compound, space group, theory, modulus of rigidity (G) [GPa], Young's modulus (Y) [GPa]
NaGe3P3, Pnma, r2SCAN+rVV10, 25, 61
Ag3F2, P63/mmc, r2SCAN+rVV10, 21, 58
KSiF5, R3m, r²SCAN, 4, 10
Sr3Mg4Sn4, Immm, r²SCAN, 33, 78